Simulation summary

| formula | system | functional | remark | result |
|---|---|---|---|---|
| w-AlN | antisite Al on the N sublattice, charge +2, atom: N with 5 Al at 1.92 to 2.08 Å, 2.1 Å from the defect | r2SCAN ΔSCF | such values missed their lab check | core-level N 1s binding-energy shift (relative to the perfect crystal) 1.86 eV; initial-state part of the N 1s shift (relative to the perfect crystal) 2.22 eV; final-state (screening) part of the N 1s shift (relative to the perfect crystal) -0.36 eV |
| beta-Si$_{3}$N$_{4}$ | complex formed by the O interstitial and a C-for-Si substitution, charge -2, atom: N with 1 C at 1.43 Å and 2 Si at 1.77 to 1.79 Å, 1.4 Å from the defect | PBEsol ΔSCF on r2SCAN geometries | such values missed their lab check | core-level N 1s binding-energy shift (relative to the same site in the perfect crystal) -0.16 eV; core-level N 1s binding-energy shift (relative to the mean over N's sites in the perfect crystal) -0.06 eV |
| Al$_{0.25}$Ga$_{0.75}$N with Si$_{3}$N$_{4}$ films on its polar faces | N atom (bonded to 3 Si at 1.71 to 1.84 Å; 5.7 Å into the amorphous Si3N4 from the interface at the metal face (0001) of Al0.25Ga0.75N) in a stack | HSE06 ΔSCF | atoms' shifts narrowly missed their lab check; one small model of the interface; includes this model's interface dipole | core-level N 1s binding-energy shift (relative to the mean line inside the Al0.25Ga0.75N) 0.22 eV |
| bare Mo(110) | N atom (in H6NSi3; bonded to 3 Si, and to Mo of the surface) of reacted trisilylamine (split into H7NSi3 (on Mo) and 2 × H (on Mo)), coverage 0.89 per nm² | RPBE ΔSCF on r2SCAN+rVV10 geometries | not checked against measurements; other products may be lower | core-level N 1s binding-energy shift (relative to N bonded to 3 Si in gaseous SiH3(NSi2H6), after adding the adsorbate-free surface's work function) -2.05 eV |